DFT results

HSE06+D3 predicts that LaBiO2I2 in P4mm, no. 99 has a formation energy per atom of -1.99 eV/atom.

DFT-r2SCAN predicts that La4Au3Zn4Si3 in Amm2, no. 38 has a formation energy per atom of -0.72 eV/atom.

r2SCAN+rVV10 gives CsIBr2 in R-3m a formation energy per atom of -1.13 eV/atom.

DFT-HSE06 gives Sr2CuWO6 in I4/m, no. 87 a formation energy per atom of -2.32 eV/atom.

DFT-PBE gives Mo9P in Amm2, no. 38 a formation energy per atom of -0.09 eV/atom.

r2SCAN+rVV10 predicts that LaMn2Ge2 in I4/mmm, no. 139 has a formation energy per atom of -0.66 eV/atom.

DFT-r2SCAN predicts that NaLaTe2 in R-3m has a formation energy per atom of -1.67 eV/atom.

DFT-PBE predicts that Mn2OS in Pmc21, no. 26 has a formation energy per atom of -0.99 eV/atom.

DFT-r2SCAN gives Ba2BiSbO6 in C2/m, no. 12 a formation energy per atom of -2.24 eV/atom.

DFT-r2SCAN predicts that LiTiVO4 in Imma has a formation energy per atom of -2.89 eV/atom.

DFT-PBEsol gives Mn4GaAl in P4/mmm, no. 123 a formation energy per atom of -0.16 eV/atom.

DFT-PBE predicts that NaEuGdF6 in P3, no. 143 has a formation energy per atom of -3.70 eV/atom.

DFT-r2SCAN predicts that CaY2C in P-3m1 has a formation energy per atom of -0.29 eV/atom.

DFT-r2SCAN gives h-YMnO3 in P63cm, no. 185 a formation energy per atom of -3.04 eV/atom.

r2SCANh predicts that LaBi2O4Cl in P4/mmm, no. 123 has a formation energy per atom of -2.17 eV/atom.

DFT-r2SCAN predicts that EuAl2H8 in P-1, no. 2 has a formation energy per atom of -0.26 eV/atom.